ωB97X-D3(BJ) predicts that gaseous Sb(NEtMe)2(OH) (name: bis(ethylmethylamido)(hydroxo)antimony) has a shortest centre–ligand Sb–N bond distance of 1.992 angstrom, a longest Sb(center)–N(ligand) distance of 2.027 angstrom, an internuclear separation R(Sb–O) of 1.964 angstrom, a θ(N–Sb–N) of 93 °, a smallest angle between Sb–N and Sb–O bonds at the same Sb atom of 92 ° and a max. bond angle N-Sb-O of 103 °.